Simulation summary

## methyl-functionalized amorphous SiO2 (model of SiOCH) with 2.8 Si-CH3/nm² and 1.4 OH/nm², reaction OH* + HCOOH → O2CH* + H2O, 1.45 nm² slab cell, gas phase at 10 Pa
transition-state theory on ωB97M-V//r2SCAN+rVV10 results
remark: r2SCAN+rVV10 missed its lab check on sticking probabilities; one patch of a glass that a learned potential made; the saddle covers only part of the step; the slab may have a lower form
Arrhenius activation energy Ea with the adsorbed state as initial state, T = 250 °C: 0.96 eV
log10 of the forward rate constant from the adsorbed state (s⁻¹) at 250 °C: 2.1
log10(k_rev/s⁻¹) at 250 °C: 5.3
log10 of the reaction probability per impingement at T = 250 °C: -8.1

## NH2/NH-terminated amorphous Si3N4 (4.3 NH2/nm², 4.3 NH/nm²), reaction [C4H10N]H* + RuO4 → [C4H10N]ORuO2(OH)* at a full inhibitor layer of butylamine (bound by BuNH2 → C4H11N*; 1.7 per nm²), 1.16 nm² slab cell, gas phase at 10 Pa
transition-state theory on rev-vdW-DF2//r2SCAN+rVV10 results
remark: not checked against measurements; its edge-sharing tetrahedra may be unusually reactive; its electronic state is in doubt; one patch of a glass that a learned potential made; the adsorbed precursor is ionized, so this holds only at about one per cell; the slab has a lower form; with estimated vibrations
Arrhenius activation energy Ea with the adsorbed state as initial state, T = 250 °C: 0.82 eV
log10 of the forward rate constant from the adsorbed state (s⁻¹) at 250 °C: 3.4